First-principles data

compound  system  functional  remark  result
unsupported (112) nanosheet comprising 3 cationic layers of t-ZrO₂ (P42/nmc)  hkl relative to a 3.6 Å × 3.6 Å × 5.2 Å cell, unpassivated, symmetry enforced  PBEsol on r2SCAN+rVV10 geometries  not checked against measurements; keeps its phase only while its symmetry is held  surface energy (mean of both faces) 1.71 J/m2; energy relative to the bulk monoclinic (P21/c) phase 1391.8 meV per cation; magnitude of the difference between its faces' vacuum levels 0.00 eV
isolated neutral C–Ga atom pair  energetically most favorable electronic state identified  scalar-relativistic r2SCAN  -  highest occupied orbital energy (0.9 Å apart) -6.88 eV; highest occupied orbital energy (1 Å apart) -7.06 eV; highest occupied orbital energy (1.1 Å apart) -6.80 eV; highest occupied orbital energy (1.2 Å apart) -6.43 eV; highest occupied orbital energy (1.3 Å apart) -6.06 eV; highest occupied orbital energy (1.4 Å apart) -5.72 eV
InGaZnO₄ in the amorphous phase  O atom (of a hydroxyl; neighbours Zn at 1.91 Å (which has 3 O), In at 2.11 Å (6 O), Zn at 2.40 Å (5 O); H at 0.998 Å; 1.0 Å from the defect) at interstitial H (charge -1; as a hydroxyl; nearest metals Zn at 2.2 Å, Zn at 2.4 Å, In at 2.8 Å, Ga at 2.9 Å and Zn at 3.1 Å)  LAK on r2SCAN geometries  such values missed their lab check; a learned potential made the glass; metals trap two of the electrons, and in HSE06 such forms are almost never as stable as charge +1; includes a lasting rearrangement of the glass; the sign means little, as η is near 1  quadrupole coupling C_Q of ¹⁷O -5.09 MHz; field-gradient asymmetry η 0.82
an isolated pair of neutral Ni and Nb atoms  lowest electronic state found, relative to the separate atoms  scalar-relativistic Hartree-Fock  not checked against measurements  interaction energy (2 Å apart) 2.931 eV